Formula  Symmetry  Case  Functional  Strain normal to the (11-20) plane [%]
rhombohedral NaNCO  R3m, No. 160  +2% biaxial strain in the (11-20) plane  r2SCAN meta-GGA  -1.741
wurtzite BP  -  -1.2% biaxial strain in the (11-20) plane  DFT (PBEsol)  0.288
w-BN  P63mc  -1.6% biaxial strain in the (11-20) plane  DFT (PBEsol)  0.372